Crystal & System & Method & Remark & Zirconium-91 principal hyperfine coupling (smallest in magnitude) [MHz] & ⁹¹Zr principal hyperfine coupling constant of intermediate magnitude [MHz] & A(⁹¹Zr) principal value (largest in magnitude) [MHz] \\
\hline
m-zirconium oxide & (N$_{O}$ + Al$_{Zr}$) complex, charge +1, spin 1/2, on the O site with 3 Zr at a mean 2.09 Å, about C1 symmetry, nucleus: Zr with 7 O at 2.01 to 2.36 Å, 3.28 Å from the atom with the most spin & hybrid DFT (HSE06) & this charge is never the stable one; the isotropic part is numerically unsure by about 3 MHz; the isotropic part lacks core polarization & -7.07 & -7.51 & -13.1 \\